First-principles data

With DFT-LDA, we obtain for Mg2SnO4 (Cmc21, orthorhombic) (remark: doubtful: it includes the strain energy of another functional's geometry) an enthalpy of formation of -2.6 eV atom⁻¹.
With DFT (PBEsol), we obtain for LuTaN2O (Fmm2, orthorhombic) an enthalpy of formation of -1.9 eV atom⁻¹.